Simulation summary

BaSrIrO4 [No. 107], -1.5% uniaxial strain along [100] by DFT-PBE -> cell volume per atom 15.1 Å3/atom
ordered Ba0.25Sr0.75MnO3 [No. 187] by DFT-r2SCAN -> total magnetic moment per atom 0.00 μB per atom
GeO2 [No. 15], -0.8% biaxial strain in the (001) plane by DFT-PBE -> electron effective mass m* 0.48 m0
α-quartz SiO2, at 5 GPa by Vashishta (force field) -> enthalpy relative to the P6222 phase -40.78 meV per atom
BAlNSb [No. 160], at 4 GPa by LAK -> electronic DOS in a window of about ±0.2 eV centered on the Fermi energy 0.179 states/eV per atom
ordered WSe1.25Te0.75 [No. 8], +0.75% uniaxial strain along [001] by MACE-MPA-0+D3(BJ) (machine-learned potential) -> strain energy 0.561 meV per atom, uniaxial tensile stress (negative in compression) 1.079 GPa
ordered Cs0.5Li0.5AuCl3 [No. 119] by DFT-PBE -> orientationally averaged effective hole mass (harmonic average) 0.186 m0
HfZrMoN3 [P3m1], +1.2% biaxial strain in the (0001) plane by optB88-vdW -> calculated energy band gap 0.00 eV
Pb2SiGe3 [P3m1] by SevenNet-l3i5 (machine-learned potential) -> ΔEf 0.15 eV/atom
ordered Mg0.5Hg0.5Se [No. 6] by DFT-PBEsol -> cell parameter a 5.997 Å, lattice parameter b 4.299 Å, lattice parameter c 12.80 Å, D_calc 5.778 g/cm3, average nearest-neighbor distance ⟨dNN⟩ 2.592 Å, lattice angle β of the conventional cell 90.01 degrees
TaNb2WC4 [No. 160] by PET-OMAD-S (machine-learned potential) -> Voigt–Reuss–Hill shear modulus 143.0 GPa, Young's modulus (Voigt–Reuss–Hill average) 370.1 GPa, elastic tensor component C11 480.6 GPa, elastic tensor component C12 194.6 GPa, elastic tensor component C13 226.3 GPa, elastic tensor component C33 443.8 GPa
OsGe [No. 198], +0.8% biaxial strain in the (111) plane by DFT-PBEsol -> cell volume per atom 14.7 Å3/atom